{"compound": "bare Ru(0001)", "system": "trichloro(cyclopentadienyl)hafnium adsorbed on a full inhibitor layer of bis(dimethylamino)dimethylsilane (bound by SiMe2(NMe2)2 → SiC6H17N2* + ½ H2; 1.9 per nm²), 1.57 nm² cell, gas at 10 Pa", "method": "transition-state theory on rev-vdW-DF2//r2SCAN+rVV10", "remark": "not checked against measurements; with estimated vibrations", "base-10 logarithm of the equilibrium fractional coverage of the intact adsorbate at 250 °C, without reactions": -9.8}
{"compound": "a-Si₃N₄ slab terminated by NH₂ (4.3 nm⁻²) and NH (4.3 nm⁻²)", "system": "trimethylamine adsorbed, at a gas pressure of 10 Pa, in a 1.16 nm² simulation cell", "method": "transition-state theory on optB88-vdW//r2SCAN+rVV10", "remark": "not checked against measurements; one patch of a glass that a learned potential made; the slab has a lower form", "base-10 logarithm of the equilibrium fractional coverage of the intact adsorbate at 250 °C, without reactions": -6.1}
{"compound": "amorphous SiO2 with 4.1 OH per nm², carrying the product of O-H* + MoCp2H2 → O-MoH(C5H5)2* + H2", "system": "H2 adsorbed, 1.45 nm² cell, gas at 10 Pa", "method": "transition-state theory on optB88-vdW//r2SCAN+rVV10", "remark": "not checked against measurements; one patch of a glass that a learned potential made; the precursor's own reaction is doubtful; the slab has a lower form", "base-10 logarithm of the equilibrium fractional coverage of the intact adsorbate at 250 °C, without reactions": -7.3}
{"compound": "amorphous Al2O3 with 7.2 OH per nm²", "system": "MoO2Cl2 adsorbed on a full inhibitor layer of dichlorodimethylsilane (bound by SiMe2Cl2 + H* → SiC2H6Cl* + HCl; 3.6 per nm²), less one molecule per cell,, 1.11 nm² cell, gas at 10 Pa", "method": "transition-state theory on r2SCAN+rVV10", "remark": "not checked against measurements; one patch of a glass that a learned potential made; the slab has a lower form; with estimated vibrations", "base-10 logarithm of the equilibrium fractional coverage of the intact adsorbate at 400 °C, without reactions": -8.5}
{"compound": "bare Mo(110)", "system": "MoO2Cl2 adsorbed on a full inhibitor layer of N,N-dimethylaniline (bound by PhNMe2 → C8H10N* + ½ H2; 2.0 per nm²), less one molecule per cell,, 1.54 nm² cell, gas at 10 Pa", "method": "transition-state theory on rev-vdW-DF2//r2SCAN+rVV10", "remark": "not checked against measurements; with estimated vibrations", "base-10 logarithm of the equilibrium fractional coverage of the intact adsorbate at 400 °C, without reactions": 0.0}
{"compound": "bare TiN(100)", "system": "TiCl4 adsorbed on a full inhibitor layer of aniline (bound by aniline → C6H6N* + ½ H2; 4.5 per nm²), less one molecule per cell,, 1.78 nm² cell, gas at 10 Pa", "method": "transition-state theory on r2SCAN+rVV10", "remark": "not checked against measurements; with estimated vibrations", "base-10 logarithm of the equilibrium fractional coverage of the intact adsorbate at 250 °C, without reactions": 0.0}
{"compound": "non-crystalline TiO₂ with 4.1 surface OH groups per square nanometer", "system": "H2O adsorbed on a full inhibitor layer of acetic acid (bound by AcOH + OH* → C2H3O2* + H2O; 4.1 per nm²), at a gas pressure of 10 Pa, in a 1.46 nm² simulation cell", "method": "transition-state theory on r2SCAN+rVV10", "remark": "this method missed its lab check on layers' densities and losses; includes a rearrangement of the surface; one patch of a glass that a learned potential made", "base-10 logarithm of the equilibrium fractional coverage of the intact adsorbate at 250 °C, without reactions": -6.2}
{"compound": "Cu (111), bare", "system": "tetrakis(dimethylamido)hafnium adsorbed on a full inhibitor layer of benzotriazole (bound by benzotriazole → C6H4N3* + ½ H2; 4.7 per nm²), at a gas pressure of 10 Pa, in a 1.48 nm² simulation cell", "method": "transition-state theory on r2SCAN+rVV10", "remark": "not checked against measurements; with estimated vibrations", "base-10 logarithm of the equilibrium fractional coverage of the intact adsorbate at 250 °C, without reactions": -9.4}